Crystal & Theory & Remark & Bond dissociation energy at 0 K [eV] \\
\hline
the gas-phase dissociation AlBr3 → AlBr2 + Br & B2GP-PLYP-D3(BJ)//ωB97X-D3(BJ) & not checked against measurements & 4.14 \\